## TmCuW2O8 [P2/c]
r²SCAN results
ρ_calc: 8.44 g cm⁻³
formation energy ΔE_cp relative to the most competing phases: 5 meV per atom